Simulation summary

When Ir(cod)(a) + O(a) → Ir(cyclo[CCH2CH2CHCHCH2CH2CH])(a) + OH(a) on the Ir(100) facet (cod: 1,5-cyclooctadiene) is calculated with harmonic transition-state theory on RPBE//rev-vdW-DF2, the log₁₀(k_1/s⁻¹), forward step, per site with θ = 1 for each adsorbed reactant, T = 200 °C is 1.2, the log₁₀(k_1/s⁻¹), forward step, per site with θ = 1 for each adsorbed reactant, T = 300 °C is 3.1, the log₁₀(k_1/s⁻¹), forward step, per site with θ = 1 for each adsorbed reactant, T = 400 °C is 4.5 and the log10 of the reverse rate constant in s⁻¹ at 300 °C, per site at unit coverages is 5.8.
We ran harmonic transition-state theory on rev-vdW-DF2 on SiH(CH3)3(ads) → Si(CH3)3(ads) + H(ads) on Mo(110) at a CH3 precoverage of 7.1 nm⁻² (periodic surface cell of 1.12 square nanometres) (remark: this method missed its lab check on clean surfaces' barriers; may be too fast, as any rise to the separated fragments isn't counted) and found that its log₁₀ of the forward rate constant k_f (s⁻¹) at 200 °C is 6.0, its log₁₀ of the forward rate constant k_f (s⁻¹) at 300 °C is 6.9 and its log₁₀ of the forward rate constant k_f (s⁻¹) at 400 °C is 7.5.
We ran harmonic transition-state theory on RPBE//rev-vdW-DF2 on the reaction Rh(Me-amd)(CO)2* → Rh(CO)2* + Me-amd* on Rh(111) precovered with 15.9 Zn per nm² (1.57 nm² cell, Me-amd: N,N'-dimethylacetamidinate) (remark: the saddle is mainly another motion than the bond's breaking; may be too fast, as any rise to the separated fragments isn't counted; the reactant is unbound in this method, so this means little) and found that its log₁₀ of the forward rate constant k_f (s⁻¹) at 200 °C is 10.5, its log₁₀ of the forward rate constant k_f (s⁻¹) at 300 °C is 10.9 and its log₁₀ of the forward rate constant k_f (s⁻¹) at 400 °C is 11.1.
When the reaction Ru(Me-amd)2(CO)2* → Ru(CH3NC(CH3)NCH2)(Me-amd)(CO)2* + H* on Ru(0001) precovered with 5.7 CO per nm² (1.59 nm² cell, Me-amd: N,N'-dimethylacetamidinate) is calculated with harmonic transition-state theory on rev-vdW-DF2 (remark: this method missed its lab check on clean surfaces' barriers; may be too fast, as any rise to the separated fragments isn't counted), the log₁₀ of the forward rate constant k_f (s⁻¹) at 200 °C is 8.6, the log₁₀ of the forward rate constant k_f (s⁻¹) at 300 °C is 9.4, the log₁₀ of the forward rate constant k_f (s⁻¹) at 400 °C is 10.0 and the log10(reaction probability per collision from the gas) at 300 °C, site blocking by the layer ignored is 0.0.